First-principles data

At the DFT (r2SCAN) level, an In atom (bonded to 6 O at 2.11 to 2.23 Å) in amorphous InGaZnO4 of low density (5.53 g/cm³) (defect-free, quenched sample 3) (remark: such values missed their lab check, which had only other elements; a learned potential made the glass) shows a quadrupole coupling C_Q of ¹¹⁵In of 197 MHz and a field-gradient asymmetry η of 0.51.